Calculated properties

sphene (calcium titanium silicate) (C2/c) by HSE06 => theoretical band-gap energy 4.69 eV
monoclinic GeAs (C2/m) by r2SCAN+D4 => energy cost of exfoliation per unit area (ΔE_exf) 16.6 meV/Å^2, monolayer ionization potential 5.503 eV, total magnetic moment per area of an isolated single layer 0 μB per nm², theoretical ΔE (lowest direct gap − fundamental gap, free-standing 1L) 0.10 eV, theoretical ΔE_g (free-standing 1L − bulk) 1.11 eV
1T-SnSe2 (P-3m1) by DD-r2SCANH with spin-orbit coupling => excess of the smallest direct bandgap over the fundamental bandgap at the DD-r2SCANH level 0.62 eV
Hg2BeTe3 (Imm2), neutral Hg vacancy, Hg-rich by r2SCAN+rVV10 => ΔE_f 0.92 eV
orthorhombic Ba₃CuZn₃ (Imm2) by r2SCAN+rVV10 => formation energy -0.12 eV per atom
monoclinic RbTa(PO₄)₂ (C2/m) by r2SCAN => volume per atom 15.8 Å3/atom
orthorhombic LiCd₂GaS₄ (Pmn2₁) by r2SCAN => crystallographic density D_x 3.94 g/cm^3, energy relative to competing phases 0 meV/atom, cohesive energy E_c 3.29 eV per atom
tetragonal BiIn₄Te₃ (I4/mmm) by r2SCAN+rVV10 => volume per atom 29.8 Å3/atom
monoclinic CaHg₁₆Cd₁₅O₃₂ (C2/m) by r2SCANh => volume per atom 16.2 Å3/atom
rhombohedral HgIn₄P₄S (R3m) by HSE06 => theoretical lowest direct bandgap 1.17 eV
orthorhombic Ac₂Ni₂Hg (Cmmm) by r2SCAN => theoretical band-gap energy 0.00 eV
monoclinic Ag₂MgSnS₄ (Pc) by r2SCAN+rVV10 => crystallographic density D_x 4.28 g/cm^3, energy relative to competing phases 27 meV/atom, cohesive energy E_c 3.64 eV per atom
tetragonal molybdenum monoboride by RPBE => DFT-RPBE adsorption energy E_ads of H -0.116 eV
hexagonal KSnAs (P6₃mc) by r2SCAN+rVV10 => energy cost of the most favourable interchange of two atoms of different species 1.18 eV
monoclinic ordered In₀.₅GaAl₀.₅O₃ (P2₁/m) by HSE06 => theoretical lowest direct bandgap 3.99 eV
monoclinic Co₃Ni₈ (C2/m) by r2SCAN => bulk elastic modulus 221 GPa
trigonal Nb₁₀Ge₇ (P-31m) by r2SCAN => formation energy -0.52 eV per atom
trigonal Cs₃ScV₂O₈ (P-3m1) by HSE06 => theoretical lowest direct bandgap 4.82 eV
orthorhombic Rb₃InSb₂ (Ibam) by G0W0@r2SCAN (with r2SCAN's spin-orbit coupling added) => theoretical E_g^dir (G0W0+SOC) 1.44 eV, theoretical offset of the smallest direct gap above the band gap in G0W0 with SOC 0.02 eV
orthorhombic BaSi₆ON₈ (Imm2) by r2SCAN => shear elastic modulus 110 GPa, tensile modulus 274 GPa
yavapaiite-type BaGe(PO₄)₂ (C2/m), start: r²SCAN by G0W0@r2SCAN => smallest vertical quasi-particle gap at the G₀W₀ level with an r²SCAN reference 8.08 eV, G₀W₀/r²SCAN gap difference E_g(direct) − E_g(fundamental) 0.09 eV
triclinic Zn₇Be₈IrS₁₆ (P1) by r2SCAN (remark: the magnetic order is undecided) => net magnetization 0.09 μB/atom
tetragonal Cu₇Ag₃ (P4/mmm), neutral Cu vacancy defect, Cu-rich by r2SCAN => ΔE_f 0.69 eV
triclinic Ca₂₃Ge₄AsO₃₂ (P1) by r2SCAN => formation energy -2.84 eV per atom
trigonal Zr₃Te₂S₄ (P-3m1) by HSE06+D3 => formation energy -1.49 eV per atom
orthorhombic Cs₂ZrO(P₂O₇) (Pnma) by r2SCAN => crystallographic density D_x 3.55 g/cm^3, energy relative to competing phases 110 meV/atom, cohesive energy E_c 5.52 eV per atom
Ba3TaAs3O (Pnma) by r2SCAN+rVV10 => crystallographic density D_x 5.47 g/cm^3, energy relative to competing phases -65 meV/atom, cohesive energy E_c 5.08 eV per atom
cubic titanium (Im-3m), no spin by r2SCAN => crystallographic density D_x 4.62 g/cm^3, cohesive energy E_c 4.53 eV per atom, N(E_F) 2.13 per eV per atom [observed: Ti (P63/mmc): cohesive energy = 4.9 eV per atom (heat of sublimation); Ti (β, bcc, Im-3m): density = 4.35 g/cm³ (high-temperature phase)]
ZnGa3 (Pm-3m) by r2SCAN => crystallographic density D_x 6.75 g/cm^3, energy relative to competing phases 129 meV/atom, cohesive energy E_c 2.37 eV per atom, N(E_F) 0.30 per eV per atom
monoclinic Bi₃InTe₄ (Pm) by r2SCAN+rVV10 => degree of elongation of the equilibrium particle shape 1.02, flatness of the crystal's equilibrium form 2.97, Wulff area fraction of the main facet family 57 %, average surface energy of the equilibrium crystal shape 0.29 J/m2, energy of formation for a particle 5 nanometres in size -0.154 eV per atom
monoclinic Cd₇In₅ (C2/m) by r2SCAN => crystallographic density D_x 7.66 g/cm^3, cohesive energy E_c 1.59 eV per atom, N(E_F) 0.35 per eV per atom
orthorhombic Ti₆Mn₅Al (Immm) by r2SCAN => crystallographic density D_x 5.60 g/cm^3, energy relative to competing phases 44 meV/atom, cohesive energy E_c 4.15 eV per atom, N(E_F) 0.96 per eV per atom